Calculated properties

Task: estimate the r²SCAN+SOC result for trigonal Bi2Cl9Cs2Rb [P321].
Answer: VB spin splitting 2 meV, conduction band spin-splitting energy 17 meV and conduction-band spin-splitting coefficient α 0.22 eV Å

Q: What does r2SCAN give for Sc3CoP2 [Pnma]?
A: The modulus of rigidity is 72.8 GPa, the Young's modulus (Y) is 181 GPa, the Poisson's ratio (μ) is 0.24, the density ρ is 4.23 g/cm³, the bulk modulus under hydrostatic loading is 114 GPa and the Ranganathan–Ostoja-Starzewski anisotropy index is 0.14.

Q: What does r2SCAN give for the 119Sn Mössbauer spectrum of tetragonal PdRhSbSnSr [P4/nmm]?
A: The isomer shift (IS) at the Sn site relative to CaSnO3 or SnO2 is 1.72 mm/s, the nuclear quadrupole splitting of Sn is 0.45 mm/s, the electric field gradient Vzz at Sn is -5.48 ×10²¹ V/m² and the EFG asymmetry parameter η at the Sn site is 0.00.

Q: What does r²SCAN+rVV10 give for orthorhombic BeRb2Te2 [Ibam]?
A: The average partial charge on rubidium by Bader partitioning is 0.78 e, the average partial charge on beryllium by Bader partitioning is 1.53 e and the average partial charge on tellurium by Bader partitioning is -1.54 e.